Simulation summary

## Y₇Pt₃ (P6₃mc, #186), Cᵢ⁰ center, supercell size: 40 atoms
DFT (PBEsol) results
DOS within ~0.4 eV of E_F: 1.230 states/eV per atom

## KNi₂Se₂ (I4/mmm, #139)
LAK results
DOS within ~0.4 eV of E_F: 1.063 states/eV per atom

## Pb₂SeTe (P2/m, #10), Sb_{Se} center (site 2 of 2), substitution level 1/6
PET-MAD-S 1.6 (machine-learned potential) results
energy of substitution: 1.2 eV

## Ca6Mg2O (Fm-3m), (111) surface, 11.7 Å film
HISS results
DOS within ~0.2 eV of E_F: 0.543 states/eV per atom

## PdCu₂Sn₂ (P6̄m2, #187), Li_{Pd} center, substitution level 1/6
MACE-MPA-0 (machine-learned potential) results
energy of substitution: 0.3 eV

## Ta₂WMoS₈ (P3m1, #156), Sb_{Ta} center (site 1 of 2), substitution level 1/6
r2SCAN meta-GGA results
DOS within ~0.4 eV of E_F: 0.289 states/eV per atom

## TbNi₂Ge₂ (100) (I4/mmm, #139), film thickness 4.0 Å
HSE03 results
remark: doubtful: it includes the strain energy of another functional's geometry
surface energy per unit area: 0.9 J/m2

## La₂InGe (110) (Amm2, #38), film thickness 9.4 Å
DFT (PBEsol) results
surface energy per unit area: 0.9 J/m2